DFT results

Crystal; Space group; System; Theory; Remark; Isotropic ¹⁴N hfcc [MHz]; ¹⁴N dipolar HFCC A_dip (A∥ = A_iso + 2A_dip) [MHz]; Quadrupolar coupling constant C_Q for nitrogen-14 [MHz]; net spin within the atom's Voronoi cell [electrons]
β-Si3N4; P63/m; vacancy of N, charge +2, spin 1/2, on the N site with 3 Si at a mean 1.73 Å, about Cs symmetry, nucleus: N with 3 Si at 1.68 to 1.76 Å, 1.68 Å from the atom with the most spin, mean of 2 alike; PBEsol on HSE06 geometries; this charge is never the stable one; 11.9; 2.12; -1.81; 0.044